Simulation summary

PBEsol predicts that Cl at the coincidence interface of Ru(0001) with Al-terminated α-Al2O3(0001) (one solute per 0.76 nm² of interface, lattice-matched at 3:1 surface cells with a 30° twist, mismatch strain of -1.6% and -1.6% taken up by Al2O3) (remark: the same calculation in r2SCAN missed its lab check; an idealized interface, with no sites tried inside the Al2O3; the cell's two interfaces act on each other across the thin layer; a lower structure may exist) has a free-surface minus interface segregation energy per solute atom (Rice-Wang, negative = embrittling), with the solute on the Ru fracture surface of -4.34 eV.
HSE06 ΔSCF predicts that an O atom (bonded to 3 Al at 1.79 to 1.96 Å and 1 Hf at 2.39 Å; 1.9 Å into the amorphous Al2O3 from the interface) in a stack of HfO2 on Al2O3 (both amorphous) (remark: atoms' shifts narrowly missed their lab check; one small model of the interface; the band offset between the layers probably has the wrong sign) has an O 1s core-level shift with respect to the mean binding energy in the a-HfO2 interior of 1.27 eV.